First-principles data

tetragonal Ti<sub>3</sub>NbP<sub>2</sub> (I4mm) by PET-OMat-S (machine-learned potential) → formation energy -0.99 eV/atom
monoclinic Ta<sub>2</sub>W<sub>2</sub>C<sub>3</sub> (C2/m) by BLYP (remark: doubtful: it includes the strain energy of another functional's geometry) → formation energy -0.30 eV/atom
rhombohedral ZnCa<sub>4</sub>Se<sub>5</sub> (R-3m) by MACE-MPA-0 (machine-learned potential) → formation energy -1.68 eV/atom
tetragonal Ti<sub>2</sub>LaBaS<sub>5</sub> (P4/mmm) by SevenNet-l3i5 (machine-learned potential) → formation energy -1.75 eV/atom